[r²SCAN] amorphous In-Zn oxide (In:Zn = 1:1), In atom (with a share of the trapped electrons; neighbours O at 2.09, 2.15, 2.38 and 2.54 Å; nearest metal Zn at 2.61 Å; 3.06 Å from the defect) at interstitial H (charge -1; as a hydroxyl; nearest metals In at 2.7 Å, In at 2.7 Å, In at 2.9 Å, In at 3.1 Å and Zn at 3.1 Å) (remark: not checked against measurements; a learned potential made the glass; it may ionize in a larger cell; metals trap two of the electrons, and in HSE06 such forms are almost never as stable as charge +1; includes a lasting rearrangement of the glass; without the cell's charged background, about 0.2 eV higher per unit of positive charge; with the core hole its sign may differ): In 1s binding energy shift without final-state effects, relative to the In average in the defect-free film = 0.13 eV, initial-state In 1s core-level binding energy shift relative to the same atom in the defect-free structure = -0.18 eV
[r²SCAN] amorphous InGaZnO4 (cooled at 270 K/ps), In atom (bonded to 5 O; 2.63 Å from the defect) at interstitial H (charge -1; as H on metal; nearest metals Ga at 1.6 Å, Ga at 2.0 Å, In at 2.6 Å, Zn at 3.5 Å and Zn at 3.5 Å) (remark: not checked against measurements; a learned potential made the glass; usually not the lowest form at this charge; without the cell's charged background, about 0.2 eV higher per unit of positive charge; with the core hole its sign may differ): In 1s binding energy shift without final-state effects, relative to the In average in the defect-free film = -0.21 eV, initial-state In 1s core-level binding energy shift relative to the same atom in the defect-free structure = 0.04 eV
[r²SCAN] amorphous oxide with a metal composition of In:Ga:Zn = 3:1:1, In atom (with a share of the trapped electrons; neighbours O at 2.08, 2.26, 2.30 and 2.30 Å; nearest metal Zn at 2.89 Å; 1.92 Å from the defect) at an O vacancy (charge 0; the missing O was bonded to 2 In and 1 Zn; nearest metals In at 1.7 Å, Zn at 1.8 Å, In at 1.9 Å, In at 3.3 Å and Zn at 3.3 Å) (remark: not checked against measurements; a learned potential made the glass; it may ionize in a larger cell; includes a lasting rearrangement of the glass; with the core hole its sign may differ): In 1s binding energy shift without final-state effects, relative to the In average in the defect-free film = 0.12 eV, initial-state In 1s core-level binding energy shift relative to the same atom in the defect-free structure = 0.19 eV
[r²SCAN] amorphous In-Ga-Zn oxide (In:Ga:Zn = 3:1:2), In atom (bonded to 6 O; 2.88 Å from the defect) at interstitial H (charge -1; as a hydroxyl; nearest metals Zn at 2.3 Å, Zn at 2.5 Å, In at 2.6 Å, In at 2.6 Å and In at 2.9 Å) (remark: not checked against measurements; a learned potential made the glass; it may ionize in a larger cell; metals trap two of the electrons, and in HSE06 such forms are almost never as stable as charge +1; without the cell's charged background, about 0.2 eV higher per unit of positive charge; with the core hole its sign may differ): In 1s binding energy shift without final-state effects, relative to the In average in the defect-free film = -0.16 eV, initial-state In 1s core-level binding energy shift relative to the same atom in the defect-free structure = 0.21 eV
[r²SCAN] amorphous oxide with a metal composition of In:Ga:Zn = 4:1:1, In atom (bonded to 5 O; 3.87 Å from the defect) at interstitial H (charge -1; as H on metal; nearest metals Zn at 1.6 Å, In at 1.8 Å, In at 3.0 Å, Ga at 3.2 Å and In at 3.2 Å) (remark: not checked against measurements; a learned potential made the glass; usually not the lowest form at this charge; without the cell's charged background, about 0.2 eV higher per unit of positive charge; with the core hole its sign may differ): In 1s binding energy shift without final-state effects, relative to the In average in the defect-free film = -0.12 eV, initial-state In 1s core-level binding energy shift relative to the same atom in the defect-free structure = -0.10 eV
[r²SCAN] amorphous InZnO_x (In/Zn = 2/1), In atom (bonded to 6 O; 2.86 Å from the defect) at interstitial H (charge -1; as a hydroxyl; nearest metals Zn at 2.3 Å, Zn at 2.5 Å, In at 2.7 Å, In at 2.9 Å and In at 2.9 Å) (remark: not checked against measurements; a learned potential made the glass; it may ionize in a larger cell; metals trap two of the electrons, and in HSE06 such forms are almost never as stable as charge +1; includes a lasting rearrangement of the glass; without the cell's charged background, about 0.2 eV higher per unit of positive charge; with the core hole its sign may differ): In 1s binding energy shift without final-state effects, relative to the In average in the defect-free film = -0.03 eV, initial-state In 1s core-level binding energy shift relative to the same atom in the defect-free structure = 0.11 eV
[r²SCAN] amorphous oxide with a metal composition of In:Ga:Zn = 10:1:1, In atom (bonded to 6 O; 3.35 Å from the defect) at interstitial H (charge +1; as a hydroxyl; nearest metals In at 2.6 Å, In at 2.6 Å, Ga at 2.7 Å, In at 3.1 Å and Zn at 3.2 Å) (remark: not checked against measurements; a learned potential made the glass; without the cell's charged background, about 0.2 eV higher per unit of positive charge; with the core hole its sign may differ): In 1s binding energy shift without final-state effects, relative to the In average in the defect-free film = 0.34 eV, initial-state In 1s core-level binding energy shift relative to the same atom in the defect-free structure = -0.04 eV
[r²SCAN] amorphous form of In2O3, In atom (bonded to 5 O; 2.60 Å from the defect) at interstitial H (charge -1; as H on metal; nearest metals In at 2.0 Å, In at 2.0 Å, In at 2.6 Å, In at 2.8 Å and In at 3.4 Å) (remark: not checked against measurements; a learned potential made the glass; usually not the lowest form at this charge; without the cell's charged background, about 0.2 eV higher per unit of positive charge; with the core hole its sign may differ): In 1s binding energy shift without final-state effects, relative to the In average in the defect-free film = 0.21 eV, initial-state In 1s core-level binding energy shift relative to the same atom in the defect-free structure = 0.06 eV